Calculations on a Cl atom (in Cl2H2MoNO; bonded to Mo; accepting an H bond from O; one of 2 alike) of the adsorbed product of the step O-MoOCl3* + NH3 → O-MoOCl2(NH2)* + HCl (earlier: MoOCl4 binds at O-H and loses Cl as HCl) on hydroxylated α-cristobalite SiO2(101) (single silanols, 4.9 OH/nm²) (at a coverage of 0.61/nm²) with r²SCAN+rVV10 (remark: the product may have lower forms) yield a bond length Cl-Mo of 2.40 Å, a hydrogen-bond length from H to its acceptor (accepted from O) of 2.37 Å and a height above the adsorbate-free surface's top heavy atom of 2.8 Å.
Calculations on a Cl atom (bonded to Mo; one of 2 alike) of intact adsorbed MoOCl4 on a-HfO2 with OH coverage of 6.7 nm⁻² (at a coverage of 0.84/nm²) with r²SCAN+rVV10 (remark: one small patch, and a learned potential made the glass; at best metastable, as a reacted form is lower; a bond of the surface opens) yield a bond length Cl-Mo of 2.30 Å and a height above the adsorbate-free surface's top heavy atom of 2.0 Å.
Calculations on a Cl atom (in Cl3MoO; bonded to Mo, and to Co of the surface; one of 2 alike) of the adsorbed product of the step MoOCl4 → MoOCl3* + Cl* on pristine Co(0001) (at a coverage of 1.19/nm²) with r²SCAN+rVV10 (remark: the product may have lower forms) yield a bond length Cl-Mo of 2.37 Å, a bond length Cl-Co (to the surface) of 2.52 Å and a height above the adsorbate-free surface's top heavy atom of 2.5 Å.
Calculations on a Cl atom (in ClMoO2; bonded to Mo; accepting an H bond from O) of the adsorbed product of the step O-H* + MoO2Cl2 → O-MoO2Cl* + HCl on (001)-oriented monoclinic ZrO2 after surface hydroxylation (7.5 × 10¹⁴ OH/cm² in bridging sites) (at a coverage of 0.93/nm²) with r²SCAN+rVV10 (remark: the product may have lower forms) yield a bond length Cl-Mo of 2.39 Å, a hydrogen-bond length from H to its acceptor (accepted from O) of 2.45 Å and a height above the adsorbate-free surface's top heavy atom of 1.7 Å.
With r²SCAN+rVV10, we obtain for a Cl atom (in Cl4Mo; bonded to Mo, and to Rh of the surface; one of 2 alike) of the adsorbed product of the step MoCl5 → MoCl4* + Cl* on pristine Rh(111) (at a coverage of 1.01/nm²) (remark: the product may have lower forms) a bond length Cl-Mo of 2.40 Å, a bond length Cl-Rh (to the surface) of 2.41 Å and a height above the adsorbate-free surface's top heavy atom of 2.6 Å.
Calculations on a surface Cl atom (bonded to Mo of the adsorbate; 2.4 Å above the adsorbate-free surface's top heavy atom) beside reacted MoO2Cl2 (turned into Cl3MoO2 (with Cl from the slab, on Si)) on (2×1)-reconstructed Si(100) surface with each dimer atom capped by one Cl (at a coverage of 0.85/nm²) with r²SCAN+rVV10 (remark: other products may be lower) yield a bond length Cl-Mo (to the adsorbate) of 2.26 Å.
With r²SCAN+rVV10, we obtain for a Cl atom (in ClMoO2; bonded to Mo) of the adsorbed product of the step MoO2Cl2 → MoO2Cl* + Cl* on pristine Ir(111) (at a coverage of 0.98/nm²) (remark: the product may have lower forms) a bond length Cl-Mo of 2.26 Å and a height above the adsorbate-free surface's top heavy atom of 3.9 Å.
Calculations on a Cl atom (bonded to Mo, and to Ni of the surface) of intact adsorbed MoOCl4 on clean (010)-oriented NiSi surface (Pnma convention, b shorter than a and c) (at a coverage of 0.89/nm²) with r²SCAN+rVV10 (remark: the thin slab distorts; the surface is metastable, as it has a lower form; at best metastable, as a reacted form is lower) yield a bond length Cl-Mo of 2.40 Å, a bond length Cl-Ni (to the surface) of 2.23 Å and a height above the adsorbate-free surface's top heavy atom of 2.5 Å.
With r²SCAN+rVV10, we obtain for a Cl atom (bonded to Mo, and to 2 Mo of the surface) of intact adsorbed MoO2Cl2 on pristine Mo(110) (at a coverage of 0.89/nm²) (remark: partly dissociated, with a bond stretched by over 18%; at best metastable, as a reacted form is lower) a bond length Cl-Mo of 2.71 Å, a shortest bond length Cl-Mo (to the surface) of 2.52 Å, a longest bond length Cl-Mo (to the surface) of 2.83 Å and a height above the adsorbate-free surface's top heavy atom of 2.4 Å.
Calculations on a Cl atom (in Cl3H3MoN2; bonded to Mo; one of 3 alike) of the adsorbed product of the step N-MoCl4* + N2H4 → N-MoCl3(NHNH2)* + HCl (earlier: MoCl5 binds at N-H and loses Cl as HCl) on β-Si3N4(0001) with 6.0 NH2 and 6.0 NH per nm² (coverage 0.67 per nm²) with r²SCAN+rVV10 (remark: the product may have lower forms) yield a bond length Cl-Mo of 2.37 Å and a height above the adsorbate-free surface's top heavy atom of 2.3 Å.